{"compound": "a-InGaZnO4 at a low density of 4.75 g/cm³", "system": "O atom (bonded to 1 In and 2 Zn; 3.08 Å from the defect) at an O vacancy holding one H (charge -1; as H on metal; the missing O was bonded to 1 In and 2 Ga; nearest metals Ga at 1.6 Å, Ga at 1.8 Å, In at 2.3 Å, Zn at 3.2 Å and Zn at 3.2 Å)", "method": "LAK on r²SCAN geometries", "remark": "such values missed their lab check; a learned potential made the glass; metals trap two of the electrons, and in HSE06 such forms are almost never as stable as charge +1", "¹⁷O quadrupole coupling constant (C_Q) [MHz]": 3.58}